Calculated properties

Within DFT (r2SCAN), NaMoO3 in R-3, No. 148 is found to have a theoretical density of 4.42 g/cm³ and a cohesion energy of 5.12 eV per atom.

Within r2SCAN+rVV10, Ba3Os2O7 in I4/mmm, No. 139 (remark: the magnetic order is undecided) is found to have a largest site-resolved magnetic moment of 0.94 μ_B, a μ_0M of 0.27 T, an abs(P(E_F)) of 74 % and an energy by which FM order is favored over the best competing order of 0.0 meV per magnetic atom.

rorisite (CaClF) was studied in rev-vdW-DF2, where its net magnetic moment μ equals 0.0 Bohr magnetons per atom.

La2Pt2Zn in Immm was studied in DFT (r2SCAN), where its calculated energy band gap equals 0.0 eV.

Hf3Zr2MnSb3 in P6_3/mcm, No. 193 was studied in r2SCAN+rVV10, where its net magnetic moment μ equals 0.2 Bohr magnetons per atom.

half-Heusler LiZnAs in F-43m was studied in DFT (r2SCAN), where its calculated energy band gap equals 1.2 eV. Experiment gives LiZnAs (F-43m) a band gap of 1.5 eV (direct).

Within DFT (r2SCAN), AcMnO3 in Imma is found to have a heat of formation of -3.0 eV per atom.

Zr2OsPtSb2 in I-42d, No. 122 was studied in DFT (PBE), where its net magnetic moment μ equals 0.0 Bohr magnetons per atom.

Within DD-r2SCANH with spin-orbit coupling, wurtzite-stannite Cu2CdGeS4 in Pmn21 is found to have an E_g^dir − E_g (DD-r2SCANH) of 0.00 eV.

Within r2SCAN+U, MnSbO3 in Pnma, No. 62 (remark: the magnetic order is undecided) is found to have a largest site-resolved magnetic moment of 3.45 μ_B, a μ_0M of 0.00 T and an energy by which FM order is favored over the best competing order of -1 meV per magnetic atom.

Within DFT (PBE), Fe2(PO4)F3 in Ima2, No. 46 is found to have a theoretical density of 2.65 g/cm³ and a cohesion energy of 4.87 eV per atom.

Within r2SCAN+U, FeBO3 in Pnma, No. 62 is found to have a net magnetic moment μ of 0.0 Bohr magnetons per atom.